Simulation summary

formula & system & functional & remark & energy of the transition state relative to the neutral passivated site alone and H2O in the gas [eV] \\
\hline
a Ga dangling bond (backed by three N) near the interface of SiO2 on the polar faces of GaN & 0.7 Å into the GaN from interface 1, the Ga face, (0001), of GaN against SiO2, total charge 0, reaction: among the atoms of Ga-F + H2O, a step that breaks Ga-F, Ga-O and Ga-O and forms Ga-O, Ga-O and Ga-F & r2SCAN+rVV10 & one path at one site in one model; a more direct path may be much lower; not checked against measurements & -0.22 \\